Computed values

* hydroxylated monoclinic HfO2(-111), with 2.3 terminal OH and 2.3 bridging OH per nm², Mo atom (bonded to 4 N, and to 2 O of the surface) of intact adsorbed Mo(NtBu)2(NMe2)2, coverage 0.57 per nm²: r²SCAN+rVV10 shortest bond length Mo-N 1.74 Å, longest bond length Mo-N 2.17 Å, bond length Mo-O (to the surface) 2.43 Å, height above the adsorbate-free surface's top heavy atom 1.2 Å